Computed values

formula  system  method  remark  C_Q(¹⁷O) [MHz]
low-density amorphous InGaZnO₄ (5.53 g/cm³)  O atom (bonded to 2 In and 1 Ga at 1.82 to 2.18 Å), pristine, quenched model 4  r2SCAN with semicore states  such values missed their lab check; a learned potential made the glass  3.98